Computed values

Crystal	Space group	System	Theory	Result
HOF	P2_12_12_1	at 3 GPa	HSE06+D3	longest O–X distance (X = first-shell neighbor) 0.993 Å; change in cell volume -15.13 %
TiO2(B)	C2/m	+1% uniaxial strain along [001]	r²SCAN	longest O–X distance (X = first-shell neighbor) 2.150 Å; average transverse strain -0.313 %
ZrO2 (zirconium oxide)	Pca2_1	-1% biaxial strain in the (010) plane	r²SCAN	longest O–X distance (X = first-shell neighbor) 2.254 Å; (010) out-of-plane strain 0.691 %
monoclinic silver(I) carbonate	-	+0.75% biaxial strain in the (010) plane	r²SCAN	longest O–X distance (X = first-shell neighbor) 1.297 Å; (010) out-of-plane strain -0.638 %
beta-silver aluminum oxide	-	+4.5% uniaxial strain along [001]	r²SCAN	longest O–X distance (X = first-shell neighbor) 1.774 Å; average transverse strain -1.637 %
SrLaO4	Cm	-	r²SCAN	longest O–X distance (X = first-shell neighbor) 2.603 Å
beta-lead monoxide	-	-1% biaxial strain in the (100) plane	r²SCAN+rVV10	longest O–X distance (X = first-shell neighbor) 2.445 Å; (100) out-of-plane strain 0.561 %
α-vanadia	Pmmn	-1% biaxial strain in the (001) plane	r²SCAN	longest O–X distance (X = first-shell neighbor) 2.020 Å; (001) out-of-plane strain 2.133 %
Sn2O3 (ditin trioxide)	C2/m	+1% biaxial strain in the (001) plane	r²SCAN+D3(BJ)	longest O–X distance (X = first-shell neighbor) 2.116 Å; (001) out-of-plane strain -0.333 %
alpha-Bi2SeO5	Aem2	-0.8% biaxial strain in the (100) plane	r²SCAN+D3(BJ)	longest O–X distance (X = first-shell neighbor) 2.435 Å; (100) out-of-plane strain 0.698 %
YNbO4 (yttrium orthoniobate)	P2/c	+2.4% uniaxial strain along [100]	HSE	longest O–X distance (X = first-shell neighbor) 1.974 Å; average transverse strain -0.699 %
Ta2O5	Cmmm	at 6 GPa	GGA-PBEsol	longest O–X distance (X = first-shell neighbor) 2.177 Å; change in cell volume -2.453 %
MgSiO3	C2/m	+1.6% biaxial strain in the (001) plane	r²SCAN	longest O–X distance (X = first-shell neighbor) 1.710 Å; (001) out-of-plane strain -0.528 %
AgSeO3	P21/m	+1.5% biaxial strain in the (001) plane	HSE	longest O–X distance (X = first-shell neighbor) 1.891 Å; (001) out-of-plane strain -0.824 %
SrO2 (strontium dioxide)	C2/c	at 2.5 GPa	GGA-PBEsol	longest O–X distance (X = first-shell neighbor) 1.487 Å; change in cell volume -3.444 %
alpha-PbBiVO5	-	at 10 GPa	GGA-PBEsol	longest O–X distance (X = first-shell neighbor) 2.140 Å; change in cell volume -16.19 %
BiSb3O8	C2	+1% biaxial strain in the (001) plane	r²SCAN	longest O–X distance (X = first-shell neighbor) 2.209 Å; (001) out-of-plane strain -0.808 %
Li2PtO3	C2/m	at 15 GPa	r²SCAN	longest O–X distance (X = first-shell neighbor) 2.064 Å; change in cell volume -9.735 %
BiCuO4	Cmmm	-	r²SCAN	longest O–X distance (X = first-shell neighbor) 2.357 Å
Li5CuO4	C2/m	-1% biaxial strain in the (100) plane	HSE	longest O–X distance (X = first-shell neighbor) 1.959 Å; (100) out-of-plane strain 0.759 %
HgNO2 (mercury(I) nitrite)	P2_1/c	at 3 GPa	r²SCAN+D3(BJ)	longest O–X distance (X = first-shell neighbor) 1.275 Å; change in cell volume -16.02 %
orthorhombic indium orthovanadate	-	-	r²SCAN	longest O–X distance (X = first-shell neighbor) 1.773 Å
CuAgAl2C2O2Cl8	P1	-1.5% uniaxial strain along [010]	r²SCAN+D3(BJ)	longest O–X distance (X = first-shell neighbor) 1.131 Å; average transverse strain 0.416 %
GaO	Immm	-	GGA-PBEsol	longest O–X distance (X = first-shell neighbor) 2.089 Å